DFT-PBE run on ordered Sc0.5Al0.5N [R-3m, No. 166] (remark: without LO-TO splitting) finished: highest-frequency Γ mode without LO–TO splitting = 724 cm⁻¹
HSE06@PBE run on LaH2F [P6/mmm, No. 191], under uniaxial strain of -2% in the [11-20] direction finished: theoretical lowest direct band-gap energy E_dir = 3.196 eV